{"formula": "Mg2IrAg", "sg": "P4/mmm", "xc": "r2SCAN", "computed band gap [eV]": 0.00}
{"formula": "BaSr2CaSnSeS4", "sg": "P1", "case": "start: r²SCAN", "xc": "GW (G0W0 from r²SCAN)", "computed band gap [eV]": 2.74}
{"formula": "Cu5AgBe4", "sg": "P4/m", "xc": "r2SCAN", "computed band gap [eV]": 0.00}
{"formula": "Sm3AgSiSe3S4", "sg": "P63", "xc": "r2SCAN", "remark": "4f levels left out", "computed band gap [eV]": 1.83}